- Hg1 K2 S4 Sn1 in I-42m, interstitial Ag atom: r2SCAN+rVV10 (remark: may include the filling of a band) interstitial silver binding energy -1.56 eV
- La3Ta3N8 in P21/c: hybrid DFT (HSE06) calculated VBM–CBM gap 0.52 eV
- ordered MgTe0.8S0.2 in I-4m2: the study of doping limits (r2SCAN+rVV10, against HSE06's band edges) n-type doping limit below the conduction band minimum -0.31 eV, p-type Fermi level limit above E_v 0.33 eV, larger of the doping-limit offsets E_C − E_lim(n) and E_lim(p) − E_V 0.33 eV
- As27 B26 Ga1 in I-4m2: DFT (r2SCAN) shear modulus 130 GPa, E-modulus 296 GPa
- D0c Pt3Al, (101)-oriented surface: DFT (r2SCAN) (remark: on (101), nearest to Al and Pt) dissociation barrier of adsorbed H2O (r2SCAN) 0.42 eV, energy of dissociatively adsorbed H2O with adjacent fragments, using the r²SCAN functional -0.71 eV, r2SCAN transition-state energy for H2O dissociation -0.2 eV
- O4 Sb1 Sc1 in Pnc2: r2SCAN+rVV10 incompressibility 188 GPa
- FeTaSb7(BF4)7F36 in Pm: r2SCAN+rVV10 atomic volume 12.8 Å³/atom
- ordered Hf0.5Zr0.5O2 in P21/c, (12-1)-oriented surface, against: InP: band alignment (HSE06, as a correction to r2SCAN) E_CBM − E_CBM(InP) at the HSE06 level 1.51 eV, HSE06 valence band offset (hole barrier) from InP 2.63 eV, HSE06 limiting barrier height from InP at the most stable surface 1.51 eV
- H3 Mo16 Ta2 Te24 in P-1, (010)-oriented surface: DFT (r2SCAN) surface energy 0.29 J/m²
- disodium molybdate in Pnma: hybrid DFT (HSE06) calculated min. direct gap 6.01 eV, calculated band gap including spin-orbit coupling 5.97 eV [observed: Na2MoO4 (Fd-3m): optical gap = 4.57 eV (absorption edge from [F(R)hv]^2 plot, UV-Vis diffuse reflectance)]
- L12 Fe3Ge: DFT (r2SCAN) incompressibility 167 GPa
- N8 P4 Pb1 Sn1 in Cm, (111)-oriented surface: r2SCAN+rVV10 (remark: may be polar) surface energy 1.49 J/m²
- B4 Cr2 Ti1 in Immm, interstitial H atom: DFT (r2SCAN) (remark: in a cell of 28 atoms) interstitial hydrogen binding energy -0.77 eV, ΔV_rel(H_i) 3.2 Å3
- La12Mo11O36 in P-1: r2SCAN+U largest atomic magnetic moment 1.67 μB, magnetisation μ_0M 0.00 T
- actinium sesquisulfide in Pnma: DFT (r2SCAN) crystallographic density D_x 6.51 g/cm^3, formation energy ΔE_cp relative to the most competing phases 8 meV atom⁻¹, atomization energy per atom 5.71 eV/atom [observed: Ac2S3 (cubic, I-43d): density = 6.75 g/cm³ (298 K)]
- Cs6Br7 in P2/m: r2SCAN+rVV10 incompressibility 16 GPa